Calculated properties

Within r²SCAN+rVV10, TaNi2 [Fd-3m, no. 227] is found to have a D(E) averaged from about 0.2 eV below to about 0.2 eV above EF of 1.373 states/eV per atom.